Computed values

With hybrid DFT (HSE06), we obtain for B2 Hf1 O6 Sr1 (#163) a calculated band gap of 6.97 eV.
With hybrid DFT (HSE06), we obtain for beta-NaFeO2-type magnesium silicon nitride a calculated band gap of 5.57 eV. When it is measured, the band gap is 5.6 eV (X-ray emission and absorption).
With HSEsol, we obtain for Ba2(SO4)2·H2O (#144) a calculated band gap of 7.48 eV.
Calculations on Be7 Li2 Nb2 O11 (#156) with hybrid DFT (HSE06) yield a calculated band gap of 2.74 eV.
With hybrid DFT (HSE06), we obtain for Hf4 O11 Pb2 (#2) a calculated band gap of 2.27 eV.
Calculations on rock-salt BaS (Fm-3m) with hybrid DFT (HSE06) yield a calculated band gap of 3.13 eV. As measured, BaS (Fm-3m) has a band gap of 3.78 eV.
With hybrid DFT (HSE06), we obtain for Sb1 Te2 (#12) a calculated band gap of 0.55 eV.
With DFT (r2SCAN), we obtain for Cd1 Cu1 Ge1 Li1 S4 (#82) a calculated band gap of 1.59 eV.